Nb2O5 (Pmmn), (010) surface, 19.3 Å film by MACE-MPA-0+D3(BJ) (machine-learned potential) -> surface energy per unit area 0.91 J/m2
ordered Ba0.5Sr0.5O (1 1 0) surface (P4/mmm), 10.9 Å film by rigid-ion Morse (force field) -> surface energy per unit area 0.53 J/m2
half-Heusler ZrPdSn (1 1 0) surface, 11.2 Å film by GGA-PBE (remark: doubtful: it includes the strain energy of another functional's geometry) -> surface energy per unit area 1.65 J/m2
MnNiAl2 (1 1 0) surface (P4/mmm), 4.0 Å film by GGA-PBE -> surface energy per unit area 1.75 J/m2
PdNi5Al6 (0 0 1) surface (C2/m), 12.3 Å film by MACE-MPA-0 (machine-learned potential) -> surface energy per unit area 1.53 J/m2
Cr2CO (11-20) surface (P-6m2), 6.8 Å film by GGA-PBE (remark: doubtful) -> surface energy per unit area 2.03 J/m2
MoFe2B4 (0 0 1) surface (Immm), 6.3 Å film by SevenNet-l3i5 (machine-learned potential) -> surface energy per unit area 2.43 J/m2
ZrTaC2 (R-3m), (10-10) surface, 5.6 Å film by GGA-PBE -> surface energy per unit area 3.46 J/m2
B20 CoSi (0 0 1) surface, 4.4 Å film by PET-OMat-S (machine-learned potential) -> surface energy per unit area 1.91 J/m2
LiCoF4 (0 1 0) surface (P21/c), 4.8 Å film by PBE+U (remark: not the ground state; doubtful: it includes the strain energy of another functional's geometry) -> surface energy per unit area 0.48 J/m2
TiNbAl6 (0 1 0) surface (C2/m), 9.6 Å film by GGA-PBEsol (remark: doubtful: it includes the strain energy of another functional's geometry) -> surface energy per unit area 2.17 J/m2
CdHgS2 (P3m1), (11-20) surface, 8.3 Å film by vdW-DF-cx (remark: doubtful: it includes the strain energy of another functional's geometry) -> surface energy per unit area 0.38 J/m2
Si2CGe (11-20) surface (P3m1), 6.8 Å film by GGA-PBE (remark: doubtful: it includes the strain energy of another functional's geometry) -> surface energy per unit area 0.22 J/m2
InAl2As3 (11-20) surface (P3m1), 8.2 Å film by GGA-PBEsol -> surface energy per unit area 0.66 J/m2
HfCoNiSi2 (1 0 0) surface (P4/nmm), 3.7 Å film by r2SCAN meta-GGA -> surface energy per unit area 2.35 J/m2
SmPd2Ga2 (1 0 0) surface (I4/mmm), 4.1 Å film by DFT-LDA -> surface energy per unit area 1.35 J/m2